First-principles data

According to r2SCAN+U, RbUPuO6 (C2/m) has an atomic volume of 19.2 Å³/atom.
According to r2SCAN+rVV10, Cs3AgPo (P63/m) has an atomic volume of 49.0 Å³/atom.